Computed values

## CaPd4Ge2 in P42/mnm
PET-OMat-S (machine-learned potential) results
min. optical phonon freq. at Γ (imag. as negative): 72.09 cm^-1